Calculated properties

With r2SCAN meta-GGA, we obtain for Lu2Co3Al (space group R-3m) a mean atomic volume of 15.7 Å3/atom.

With HSEsol, we obtain for AgMg2AlTe4 (silver magnesium aluminum telluride) (space group #121) a mean atomic volume of 31.4 Å3/atom.